We ran transition-state theory on HSE06-D3(BJ)//r2SCAN+rVV10 on (benzene)(1,3-cyclohexadiene)ruthenium adsorbed on a full inhibitor layer of bis(dimethylamino)dimethylsilane (bound by SiMe2(NMe2)2 + H* → SiC4H12N* + C2H7N; 2.1 per nm²), less one molecule per cell, on a-SiO₂ (4.1 OH/nm²) (simulation cell cross-section 1.45 nm²) (remark: not checked against measurements; one patch of a glass that a learned potential made; the reference layer relaxed to a lower form; the slab has a lower form; with estimated vibrations) and found that its Arrhenius activation energy of molecular desorption (250 °C) is 0.79 eV, its log10 of the rate constant of molecular desorption in s⁻¹ (150 °C) is 8.5, its log10 of the rate constant of molecular desorption in s⁻¹ (250 °C) is 10.3 and its log10 of the rate constant of molecular desorption in s⁻¹ (350 °C) is 11.5.